r2SCAN+rVV10 gives the band of the antisymmetric N-C stretch of CH3 bonded to N (the higher in wavenumber of 2 such; one mode per cell) at the reacting site after the step O-H* + SiMe2(NMe2)2 → O-SiMe(NMe2)2* + CH4 on OH-terminated amorphous SiO2 (4.1 OH nm⁻²) (computational cell 1.5 nm² in area) (remark: one small patch, and a learned potential made the glass; the product may have lower forms) a mean length of the stretching bonds of 1.453 Å, a Cartesian force constant between the bond's two atoms (along the bond) of 20.9 eV/Å² and a share of the named motion in the band of 64 %. LDA gives polar orthorhombic (Pca21) ZrO2 with Sn on 6.25% of the cation sites ((001) film at 0% biaxial strain, one quasi-random Zr30Sn2O64 cell, uniform polarization reversal through the tetragonal structure) (remark: the same calculation in r2SCAN+rVV10 missed its lab check; real films switch at far lower fields) an intrinsic coercive field from the path's steepest slope (forward) of 9.5 MV/cm and an intrinsic coercive field from the path's steepest slope (backward) of 10.4 MV/cm. r2SCAN+rVV10 on rev-vdW-DF2 geometries predicts that an ordered monolayer of the phosphonic acid C12H27O3P (R-PO(OH)2 → RPO3H* + ½ H2, R = dodecyl) on adsorbate-free Ni(111) surface (remark: this kind of calculation missed its lab check) has a packing density with the lowest energy per molecule (out of 3.21, 3.85 and 4.81) of 4.81 molecules/nm². DD-RSH-CAM predicts that a substitutional Gd impurity at the Mg site in cubic MgZn7Se8 (space group F-43m, no. 216) (alloy with ordered site occupancies) has a distance from the Gd atom to its nearest neighbour, Se (charge +1) of 2.70 Å and a displacement of the Gd atom from the lattice site (charge +1) of 0.05 Å. HSE06 on r2SCAN geometries predicts that a Zn atom (bonded to 4 O; 2.96 Å from the defect) at interstitial H (charge -1; as H on metal; nearest metals Ga at 1.6 Å, Ga at 2.7 Å, Zn at 2.7 Å, Zn at 3.0 Å and Zn at 3.3 Å) in amorphous In-Ga-Zn-O (In:Ga:Zn = 1:2:1) (remark: such values missed their lab check; a learned potential made the glass; usually not the lowest form at this charge) has a quadrupole coupling C_Q of ⁶⁷Zn of 19.0 MHz. LAK on r2SCAN geometries gives a Ga atom (bonded to 5 O at 1.83 to 2.06 Å) in amorphous In-Ga-Zn-O (In:Ga:Zn = 2:3:1) (non-defective cell, melt-quench realization 6) (remark: such values missed their lab check; a learned potential made the glass) a quadrupole coupling C_Q of ⁷¹Ga of -7.1 MHz. PBEsol on r2SCAN+rVV10 geometries gives a polar o-phase (Pca21) Hf0.5Zr0.5O2 (101) film with 8 layers of metal ions and vacuum on both sides (c as polar axis, alternating Hf and Zr planes, at -3% biaxial strain, positive face terminated by 1 OH⁻ and negative face by 1 H⁺ per cell of 35 Å²) (remark: not checked against measurements; the bare film is only metastable) an energy change from the bare film (per pair of charges put on the faces, taking up H2O, negative if favorable) of -3.570 eV. LC-ωPBE-D3(BJ)/SMD//B3LYP-D4 gives HF attack on a SiF3-OSiH3 cluster representing SiO2 with Si–O bond rupture in aqueous medium (6 additional explicit H₂O, etchant at 1 mol L⁻¹, associative reaction path) (remark: this method missed its lab check) a Gibbs energy of the reactant complex relative to the separated reactants (25 °C) of 31.8 kJ/mol, a Gibbs energy of the first intermediate relative to the separated reactants (adduct, 25 °C) of -8.2 kJ/mol, a Gibbs energy of the second transition state relative to the separated reactants (Si-O forms, 25 °C) of 20.7 kJ/mol, a Gibbs energy of the second intermediate relative to the separated reactants (adduct, 25 °C) of -0.3 kJ/mol, a Gibbs energy of the third intermediate relative to the separated reactants (adduct, 25 °C) of -6.5 kJ/mol and a Gibbs energy of the fourth transition state relative to the separated reactants (Si-O breaks and H transfer, 25 °C) of 18.8 kJ/mol. RPBE//r2SCAN+rVV10 predicts that the reaction PH2* + H* → PH* + H2(g) (elimination from an adsorbed fragment; the group's H leaves with the other site's H) at a threefold atom at the trench's edge and the dimer atom that it bears (Ga-PH2 and As-H) on otherwise clean GaAs(001)-β2(2×4) (2.55 nm² cell) (remark: not checked against measurements; the path's product lies well above the lowest) has a reaction energy (to the separated products) of 1.23 eV, a reaction energy (to the adsorbed products, before desorption) of 1.25 eV and a desorption energy of the gaseous product of -0.03 eV. transition-state theory on RPBE with r2SCAN+rVV10's prefactor gives a single Hf adatom at a close-packed step of W(110) (remark: the same calculation in r2SCAN+rVV10 missed its lab check on barriers; the prefactor is assumed, and may be tenfold off) a rate per path of descending the step by exchange (25 °C) of 1.2e-15 s⁻¹, a rate per path of descending the step by exchange (100 °C) of 3.2e-10 s⁻¹, a rate per path of descending the step by exchange (250 °C) of 0.00051 s⁻¹ and a rate per path of descending the step by exchange (400 °C) of 1.4 s⁻¹. HSE06 predicts that the Li interstitial neighboring a substitutional Mn impurity at the Ga site in wurtzite GaN (charge 0, spin 5/2, about Cs symmetry, nucleus: Ga with 4 N at 1.90 to 1.96 Å, 3.09 Å from the atom with the most spin, mean of 2 alike) (remark: the isotropic part lacks core polarization) has a principal ⁶⁹Ga hyperfine value (smallest in size) of 9.12 MHz, a principal ⁶⁹Ga hyperfine value (middle in size) of 10.0 MHz and a principal ⁶⁹Ga hyperfine value (largest in size) of 11.8 MHz. RPBE//r2SCAN+rVV10 predicts that a neutral Sb atom on Si's site in clean strained Si(001)-(2×1), ε∥ = −3.0% (slab model with a 2.22 nm² lateral cell) (remark: r2SCAN+rVV10 missed its lab check; may include the trapping of the dopant's carrier) has a segregation energy from the ninth atomic layer to the sixth atomic layer (negative if favourable) of -0.10 eV. r2SCAN molecular dynamics gives the recoil ejection of HCl from the surface of HfO2(-111) (monoclinic), bare slab with 10.7 HCl per nm² added (0 K, 1.31 nm² cell, one trajectory, 0.4301 eV kick of HCl as one unit along the outward surface normal, not covalently bound, Cl 2.95 Å beneath the topmost atom) (remark: may be off, as the trajectory didn't conserve energy well) a largest displacement in the slab (as the HCl comes clear) of 0.22 Å. r2SCAN+rVV10 gives Mg-Si co-doped wurtzite AlN with 8.33% Mg and 8.33% Si on the cation sites (ε = 0% (biaxial), (0001) film, Al40Mg4Si4N48 SQS supercell, collective wurtzite-to-wurtzite inversion via the layered-hexagonal geometry) (remark: this method missed its lab check; real films switch at far lower fields) an intrinsic coercive field from the path's steepest slope (forward) of 38.8 MV/cm and an intrinsic coercive field from the path's steepest slope (backward) of 39.2 MV/cm. PBE0-D3(BJ)/SMD//B3LYP-D4 gives Si-O bond rupture in the Si(C6H5)(OH)2-OSiH3 model cluster by acid hydrolysis with H3O⁺(aq), representing a low-k film or a silane monolayer (1 M etchant, 3 more waters treated explicitly, direct channel with no intermediate adduct, distinct from the lowest-lying path found) (remark: this method missed its lab check; probably too high, as the hydronium must stay beside the bond) a Gibbs energy barrier at 25 °C (largest rise from the reactants or any minimum reached first) of 88.6 kJ/mol. r2SCAN+rVV10 predicts that Sn_3/RuAl(110) (clean surface) (most stable configuration found, no reaction with the surface) (remark: this method missed its lab check; the program warned about an electronic state; the slab's magnetism may be an artefact) has a binding energy per atom against isolated adatoms (positive if bound) of -0.09 eV, an energy to detach one atom as an isolated adatom of -0.14 eV and a binding energy per atom against free atoms (positive if bound) of 4.56 eV. HSE06 gives Ge on La's site next to a vacancy of La in hexagonal La2O3 (space group P-3m1) (charge -1, spin 1/2, about C1 symmetry, nucleus: Ge with 4 O at 1.76 to 1.79 Å, part of the defect, 3.37 Å from the atom with the most spin) (remark: this charge is never the stable one; the isotropic part lacks core polarization) an isotropic ⁷³Ge hyperfine coupling a of 2.23 MHz and an axial ⁷³Ge hyperfine coupling b (A∥ = a + 2b) of -0.09 MHz. rev-vdW-DF2 predicts that CO* elimination from Ir(acac)(CO)2* to Ir(acac)(CO)* on Ir(111) precovered by 7.4 O per nm² (1.61 nm² cell, acac: acetylacetonate) has a zero-point correction to the forward barrier of -0.01 eV. PBEsol on HSE06 geometries predicts that a substitutional W impurity at the Ti site in rutile TiO2 (space group P4_2/mnm, no. 136) (charge 0, spin 1, about Cs symmetry, nucleus: W with 6 O at 1.87 to 1.99 Å, part of the defect, 3.61 Å from the atom with the most spin) (remark: transition-metal guests' couplings missed their lab check; the orbital term is left out, and may be large; the isotropic part lacks core polarization) has an axial ¹⁸³W hyperfine coupling b (A∥ = a + 2b) of -9.05 MHz. ωB97M-V//r2SCAN+rVV10 predicts that the reaction Hf* + 4 F* + 4 C2H6(g) → Hf(C2H5)4(g) + 4 HF(g) at the added Hf atom (originally bonded to 6 F) on HfF4(100) with a single extra HfF4 formula unit (periodic surface cell, 1.52 nm² in area) (remark: r2SCAN+rVV10 missed its lab check on which materials etch) has an overall reaction energy per atom removed of 12.11 eV. r2SCAN+rVV10 predicts that the band of the bend of OH bonded to two Zr (mixed with the antisymmetric Zr-O stretch of OH bonded to two Zr; symmetric Zr-O stretch of OH bonded to two Zr; the 4th highest in wavenumber of 4 such; 5 modes per cell) on hydroxylated m-ZrO2(001) (7.5 μ-OH per nm²) (computational cell 1.1 nm² in area) (remark: such values missed their lab check in r2SCAN+rVV10; less sure, as it couples to atoms that were held) has a harmonic wavenumber (intensity-weighted mean) of 504 cm-1. LC-ωPBE predicts that a Si dangling bond backed by three C near the nitrided SiO2/4H-SiC interface on the polar faces (0.7 Å into the 4H-SiC from interface 1, the Si face, (0001), of 4H-SiC against nitrided SiO2, total charge 0, reaction: Si• + H2S → Si-SH + H) (remark: one path at one site in one model; the bonds that change differ from those named; the end is hardly a minimum; not checked against measurements) has an energy of the final state relative to the neutral dangling bond alone and H2S in the gas of 0.98 eV. r2SCAN+rVV10 with HSE06 band edges gives a substitutional Ce impurity at the Mo site in 2H-MoSe2 (remark: less sure for a partly filled d or f shell; not checked against measurements) a transition level above valence band (0/-1) of 0.26 eV, a transition level below conduction band (0/-1) of 1.13 eV, a transition level above valence band (-1/-2) of 0.72 eV and a transition level below conduction band (-1/-2) of 0.68 eV. PBEsol (partly with r2SCAN force constants) + T-matrix predicts that a substitutional Pt impurity at the Al site in alpha-Al2O3 (space group R-3c, no. 167) (defect charge -3, Pt relaxes away from the ideal site) (remark: not checked against measurements; the defect's scattering is probably a little low; a charged defect's resonance can depend on the cell's size) has a lowest resonant phonon-scattering frequency (sharp or broad, from the scattering phase shifts) of 2.5 THz. RPBE//rev-vdW-DF2 gives an adsorbate layer of NH2 on Ni2Al3(10-11) with Al termination (slab area 1.21 × 10⁻¹⁴ cm² per cell) (remark: not checked against measurements; the surface itself rearranges) a mean formation energy per adsorbate (10.8 per nm², against NH3(g) and H2(g)) of -0.47 eV, a mean formation energy per adsorbate (11.6 per nm², against NH3(g) and H2(g)) of -0.36 eV and a mean formation energy per adsorbate (13.2 per nm², against NH3(g) and H2(g)) of -0.19 eV. r2SCAN predicts that N trapped at a vacancy of Ru in RuTi (space group Pm-3m) (N next to 1 Ru and 4 Ti) has a Bader charge of N of -1.51 e and a Bader volume of N of 10.8 Å³. B3LYP-D4/C-PCM gives the wet-chemical oxidation of the Si-Ge bond of the SiGe model cluster SiH(GeH3)(OH)-GeH3 by AcOOH with HF in water (multi-step oxidation pathway, 3 extra explicit waters, 1 mol L⁻¹ pre-associated etchant) (remark: this method missed its lab check; ωB97M-V's barriers for Ge and SiGe are far above those from measured etch rates) a Gibbs energy rise at 25 °C (between the two points that set ωB97M-V's barrier) of 66.6 kJ/mol. rev-vdW-DF2 gives the transition state for diffusion of H into the Al-terminated γ-TiAl(110) surface (indices of the four-atom cell, the most weakly bound atom of an adsorbed layer of 10.2 H atoms/nm² (7 per cell), with the others left on the surface, between its most stable site on the surface and that up to 2.15 Å deep) a height of H above the clean surface's top atoms of -1.25 Å, a distance from H to the nearest Al of 1.76 Å, a distance from H to the nearest Ti of 1.79 Å, a distance from H to the nearest H of 1.93 Å, a distance from H to the nearest other H of the layer of 1.93 Å and a Bader charge of H of -0.97 e. harmonic transition-state theory on r2SCAN+rVV10//rev-vdW-DF2 predicts that the step N2H4* + F* → NH2NH* + HF* on Rh(111) with a preadsorbed F coverage of 9.9 nm⁻² (slab area 1.01 × 10⁻¹⁴ cm² per cell) (remark: the same calculation in rev-vdW-DF2 missed its lab check on clean surfaces' barriers; the slab's lower magnetic state isn't used) has a log10 of the forward rate constant in s⁻¹ (200 °C, per site at unit coverages) of 6.2, a log10 of the forward rate constant in s⁻¹ (300 °C, per site at unit coverages) of 7.4 and a log10 of the forward rate constant in s⁻¹ (400 °C, per site at unit coverages) of 8.3. PBEsol on r2SCAN geometries predicts that interstitial K in amorphous Ta3N5 (charge state +1, averaged over cells) (remark: not checked against measurements; a learned potential made the glass; a lower path may be missing; the glass settles at the lowest site, which raises the barrier) has a barrier to migrate 10 Å from its lowest site of 5.38 eV. rev-vdW-DF2 gives the band of the bend of SiH bonded to three Si (the higher in wavenumber of 2 such; one mode per cell) at the reacting site after the step BH3(g) → BH2* + H* (at neighbouring atoms of two dimers in one row (bare Si and bare Si)) on Si(001)-(2×1):H surface (termination intact outside the sites involved) (computational cell 2.4 nm² in area) (remark: the product may have lower forms) a harmonic wavenumber of 652 cm-1. PBEsol on HSE06 geometries predicts that a substitutional S impurity at the O site in zincite (ZnO) (charge +1, spin 1/2, about C1 symmetry, nucleus: Zn with 3 O at 1.93 to 1.94 Å and 1 S at 2.28 Å, 2.28 Å from the atom with the most spin, the higher in isotropic coupling's size of 2 such) (remark: this charge is never the stable one; not fully relaxed; probably depends on the cell's size; sensitive to the k-mesh) has a quadrupole coupling eQVzz/h of ⁶⁷Zn of 18.5 MHz and a net spin on the atom (in its Voronoi cell) of 0.016 electrons.